LDA gives Ge$_{2}$PbSe$_{2}$Te$_{2}$ (#12) (remark: doubtful: it includes the strain energy of another functional's geometry) a formation energy of 0.00 eV/atom.
PBEsol gives Sn2HgZn2Te5 (R3m) a formation energy of -0.16 eV/atom.
r²SCAN gives TiCs$_{2}$I$_{3}$Cl$_{3}$ (#42) a formation energy of -1.80 eV/atom.
HSE06 predicts that Bi$_{3}$SbTe$_{3}$ (#11) has a formation energy of -0.13 eV/atom.
PET-OMat-S (machine-learned potential) predicts that SrY3Mg4 (P4/mmm) has a formation energy of -0.05 eV/atom.
r²SCAN gives Pd$_{6}$CoFe$_{5}$ (#71) a formation energy of -0.11 eV/atom.
mBEEF gives MgAgAlSe3 (Cm) a formation energy of -0.93 eV/atom.
PET-OMat-S (machine-learned potential) gives MoTa$_{7}$ (#12) a formation energy of -0.04 eV/atom.
r²SCAN predicts that Bi$_{4}$Mg$_{2}$CaSrCs$_{4}$ (#40) has a formation energy of -0.75 eV/atom.
PET-MAD-S 1.6 (machine-learned potential) predicts that AgGaKFrCl$_{6}$ (#216) has a formation energy of -1.61 eV/atom.
HSE06 predicts that Sn$_{3}$Pd$_{7}$ (#12) has a formation energy of -0.69 eV/atom.
r²SCAN gives Mg3Zn3S4Te2 (P3m1) a formation energy of -1.01 eV/atom.
PBEsol gives Ge$_{5}$Se$_{4}$Te (#139) a formation energy of -0.19 eV/atom.
PBEsol gives Ga$_{3}$CoMn$_{2}$ (#123) a formation energy of -0.21 eV/atom.
MACE-MPA-0 (machine-learned potential) predicts that SnCdBeGeP$_{4}$ (#82) has a formation energy of -0.14 eV/atom.
PBEsol predicts that In$_{2}$CuPd$_{6}$ (#12) has a formation energy of -0.37 eV/atom.